Simulation summary

1. amorphous SiO2 with 4.1 OH/nm², reaction O-H* + Mo(MeCp)(CO)2(NO) → O-Mo(CO)2(NO)* + MeCpH (Mo(MeCp)(CO)2(NO) = dicarbonyl(methylcyclopentadienyl)(nitrosyl)molybdenum) at a full inhibitor layer of acetic acid (bound by AcOH + OH* → C2H3O2* + H2O; 3.4 per nm²), less one molecule per cell,, in-plane cell area 1.45 nm², pressure of the gas 10 Pa: transition-state theory on r²SCAN+rVV10 (remark: not checked against measurements; a higher saddle may lie on the way; an unconfirmed saddle; one patch of a glass that a learned potential made; the slab has a lower form; with estimated vibrations) log10 of the net rate per site in s⁻¹, ignoring competing reactions (150 °C) -12.5, log10 of the net rate per site in s⁻¹, ignoring competing reactions (250 °C) -10.4, log10 of the net rate per site in s⁻¹, ignoring competing reactions (350 °C) -9.0
2. bare platinum(111), reaction Ru(tmm)(CO)3 → C7H5O3Ru* + H* (by C-H scission; Ru(tmm)(CO)3 = tricarbonyl(trimethylenemethane)ruthenium) at a full inhibitor layer of butanal (bound by butanal → C4H7O* + ½ H2; 5.4 per nm²), surface cell area 1.67 nm²: optB88-vdW//r²SCAN+rVV10 (remark: not checked against measurements; a higher saddle may lie on the way; an unconfirmed saddle; the inhibitors move aside, over an unknown barrier; the reference layer relaxed to a lower form) transition-state energy (relative to the separated reactants) 3.00 eV, activation barrier (from the adsorbed state) 3.53 eV, shift of the transition-state energy by the inhibitor (inhibited less uninhibited surface, each at its best site) 5.21 eV
3. bare tungsten(110), reaction [C4H10O3P]H* + MoF6 → [C4H10O3P]MoF5* + HF at a full inhibitor layer of butylphosphonic acid (bound by BuPO3H2 → PC4H10O3* + ½ H2; 5.4 per nm²), in-plane cell area 1.48 nm², pressure of the gas 10 Pa: transition-state theory on r²SCAN+rVV10 (remark: not checked against measurements; an unconfirmed saddle; each molecule is taken to wait as the bound ion; its electronic state is in doubt; the adsorbed precursor is ionized, so this holds only at about one per cell; the separated products may be too high; with estimated vibrations) log10 of the net rate per site in s⁻¹, ignoring competing reactions (250 °C) 2.3, log10 of the net rate per site in s⁻¹, ignoring competing reactions (400 °C) 4.0, log10 of the net rate per site in s⁻¹, ignoring competing reactions (550 °C) 4.1
4. HfO2 (amorphous, bare surface), reaction Ru(tmm)(CO)3 → Ru(tmm)(CO)2* + CO (Ru(tmm)(CO)3 = tricarbonyl(trimethylenemethane)ruthenium) at a full inhibitor layer of aniline (bound by aniline → C6H6N* + H*; 1.7 per nm²), less one molecule per cell,, in-plane cell area 1.19 nm², pressure of the gas 10 Pa: transition-state theory on optB88-vdW//r²SCAN+rVV10 (remark: not checked against measurements; one patch of a glass that a learned potential made; the reference layer relaxed to a lower form; with estimated vibrations) log10 of the net rate per site in s⁻¹, ignoring competing reactions (150 °C) -4.7, log10 of the net rate per site in s⁻¹, ignoring competing reactions (250 °C) -3.9, log10 of the net rate per site in s⁻¹, ignoring competing reactions (350 °C) -3.4
5. bare ruthenium(0001), imidazole adsorbed, surface cell area 1.01 nm²: transition-state theory on r²SCAN+rVV10 Arrhenius activation energy of molecular desorption (250 °C) 2.00 eV, log10 of the prefactor of molecular desorption in s⁻¹ (250 °C) 18.6, log10 of the rate constant of molecular desorption in s⁻¹ (150 °C) -5.2, log10 of the rate constant of molecular desorption in s⁻¹ (250 °C) -0.7, log10 of the rate constant of molecular desorption in s⁻¹ (350 °C) 2.4, log10 of the rate constant of molecular desorption in s⁻¹ (450 °C) 4.6
6. Cl/Si(100)-(2×1) at one Cl per dimer atom, reaction Ru(tmm)(CO)3 → Ru(tmm)(CO)2* + CO (Ru(tmm)(CO)3 = tricarbonyl(trimethylenemethane)ruthenium), in-plane cell area 1.18 nm², pressure of the gas 10 Pa: transition-state theory on r²SCAN+rVV10 (remark: this method missed its lab check on sticking probabilities) log10 of the net rate per site in s⁻¹, ignoring competing reactions (150 °C) -17.7, log10 of the net rate per site in s⁻¹, ignoring competing reactions (250 °C) -14.1, log10 of the net rate per site in s⁻¹, ignoring competing reactions (350 °C) -11.6, log10 of the net rate per site in s⁻¹, ignoring competing reactions (450 °C) -9.8
7. amorphous Si3N4 with surface densities of 4.3 NH2 and 4.3 NH per nm², reaction [C8H17O3P]H* + HfCp(NMe2)3 → [C8H17O3P]Hf(C5H5)(NMe2)2* + HNMe2 (HfCp(NMe2)3 = (cyclopentadienyl)tris(dimethylamido)hafnium) at a full inhibitor layer of octylphosphonic acid (bound by OctPO3H2 + NH2* → PC8H18O3* + NH3; 4.3 per nm²), less one molecule per cell,, surface cell area 1.16 nm²: ωB97M-V//r²SCAN+rVV10 (remark: not checked against measurements; its edge-sharing tetrahedra may be unusually reactive; one patch of a glass that a learned potential made; the reference layer relaxed to a lower form; the slab has a lower form) transition-state energy (relative to the separated reactants) 0.42 eV, activation barrier (from the adsorbed state) 1.27 eV, reaction energy (from the separated reactants to the adsorbed products) -1.20 eV, reaction energy (from the separated reactants to the separated products) -0.17 eV
8. amorphous Al2O3 with 7.2 OH/nm², reaction O-H* + MoO2(acac)2 → O-MoO2(acac)* + Hacac (MoO2(acac)2 = bis(acetylacetonato)dioxomolybdenum) at a full inhibitor layer of bis(dimethylamino)dimethylsilane (bound by SiMe2(NMe2)2 + H* → SiC4H12N* + C2H7N; 1.8 per nm²), less one molecule per cell,, surface cell area 1.11 nm²: HSE06-D3(BJ)//r²SCAN+rVV10 (remark: not checked against measurements; one patch of a glass that a learned potential made; the slab has a lower form) reaction energy (from the separated reactants to the adsorbed products) -1.79 eV, reaction energy (from the separated reactants to the separated products) -1.06 eV
9. bare TiN(100), reaction RuO4 → RuO3* + O* at a full inhibitor layer of 1-hexyne (bound by BuCCH → C6H9* + ½ H2; 5.6 per nm²), less one molecule per cell,, 1.78 nm² cell: r²SCAN+rVV10 (remark: not checked against measurements; a surface atom is drawn up, over an unknown barrier; its electronic state is in doubt; the inhibitors move aside, over an unknown barrier; the top may be a constrained point on the way into the layer; the top of the way in, as none of the reaction's own was located) transition-state energy (relative to the separated reactants) -0.80 eV, shift of the transition-state energy by the inhibitor (inhibited less uninhibited surface, each at its best site) 6.19 eV
10. bare Mo(110), full inhibitor layer of iodoethane (bound by EtI → C2H5* + I*), 1.54 nm² cell, 2.6 molecules per nm²: r²SCAN+rVV10 diameter of the widest opening once the most weakly held molecule is removed 4.2 Å, fraction of the surface covered by the molecules' van der Waals spheres 0.79, diameter of the widest opening 2.0 Å, mean height of the molecules' top atoms above the surface 3.4 Å
11. bare copper(110), reaction Ru(tmm)(CO)3 → Ru(tmm)(CO)2* + CO* (Ru(tmm)(CO)3 = tricarbonyl(trimethylenemethane)ruthenium), surface cell area 1.08 nm²: rev-vdW-DF2//r²SCAN+rVV10 (remark: not checked against measurements) reaction energy (from the separated reactants to the adsorbed products, with the surface annealed) -1.41 eV
12. clean tungsten-terminated WC(0001), reaction Ru(EtCp)2 → C14H17Ru* + H* (by C-H scission; Ru(EtCp)2 = bis(ethylcyclopentadienyl)ruthenium) at a full inhibitor layer of (dimethylamino)trimethylsilane (bound by SiMe3(NMe2) → SiC4H12N* + CH3*; 1.1 per nm²), surface cell area 0.88 nm²: optB88-vdW//r²SCAN+rVV10 (remark: not checked against measurements; an unconfirmed saddle; crowded by its periodic images) activation barrier (from the adsorbed state) 0.93 eV